h-BN-like GaN with 16.7% Sc substitution on the cation sublattice, layers constrained to be planar, clamped to the wurtzite phase's (0001) plane at +1% biaxial strain, one quasi-random Ga40Sc8N48 cell by r2SCAN+rVV10 => mean qB(Ga) 1.69 e, mean qB(Sc) 1.89 e, mean qB(N) -1.73 e
wurtzite GaN with Ca on 33.3% of the cation sites and Ta on 16.7% of the cation sites, stress-free, one quasi-random Ga24Ca16Ta8N48 cell by r2SCAN+rVV10 => mean qB(Ga) 1.60 e, mean qB(Ta) 2.46 e, mean qB(Ca) 1.45 e, mean qB(N) -1.69 e